First-principles data

| Formula | System | Method | Remark | Adsorption energy E_ads (negative = exothermic) [eV] |
|---|---|---|---|---|
| NO2 on hydroxylated α-cristobalite SiO2(101) with 4.9 Q3 silanols per nm² | adsorbed as the whole molecule, 0.61 per square nanometre | HSE06-D3//r2SCAN+rVV10 | the same calculation in r2SCAN+rVV10 missed its lab check | -0.24 |
| Cl2 on Si(100)-(2×1) where every dimer carries one NH2 on one atom and one H on the other, the NH2 always on the same side of the row | adsorbed as the whole molecule, 0.85 per square nanometre | rev-vdW-DF2//r2SCAN+rVV10 | not checked against measurements; at best metastable, as a reacted form is lower in r2SCAN+rVV10 | -0.69 |
| B2H6 adsorbed on amorphous HfO2 with 6.7 OH per nm² | coverage 0.84 per nm², intact | rev-vdW-DF2//r2SCAN+rVV10 | not checked against measurements; one small patch, and a learned potential made the glass | -0.48 |
| SiMe2Cl2 adsorbed on fluorinated α-Al2O3(0001), with 15.3 bridging F per nm² | adsorbed as the whole molecule, 0.73 per square nanometre | RPBE-D3//r2SCAN+rVV10 | not checked against measurements | -0.34 |